First-principles data

1. InGaZnO4 in a low-density amorphous state at 5.24 g/cm³, In atom (with a share of the trapped electrons; neighbours O at 2.04 and 2.19 Å; nearest metal In at 2.86 Å; 1.75 Å from the defect) at an O vacancy (charge 0; the missing O was bonded to 2 In and 2 Zn; nearest metals In at 1.8 Å, In at 2.2 Å, Zn at 2.5 Å and Zn at 2.6 Å): DFT-r2SCAN (remark: not checked against measurements; a learned potential made the glass; with the core hole its sign may differ) ΔE_B(In 1s, initial state) with respect to the pristine-film In average 1.20 eV, initial-state contribution to the In 1s binding energy shift, referenced to the same atom with no defect present 0.08 eV